Calculated properties

Compound & Case & Functional & Remark & Fermi level above the amorphous In2O3 VBM at which charge states +1 and 0 have equal formation energy [eV] \\
\hline
an O vacancy with 2 N in place of 2 O beside it near the interface of amorphous HfO2 on amorphous In2O3 & 2.4 Å into the amorphous In2O3 from interface 1 & DFT-HSE06 & one site in one model; a metastable level; the glass itself may hold the carrier; includes a wider rearrangement of the stack; this method missed its lab check & 1.38 \\